Q: What does GGA-PBE give for CsKSiF6 in F-43m, cubic?
A: The atomic volume is 19.4 Å³/atom.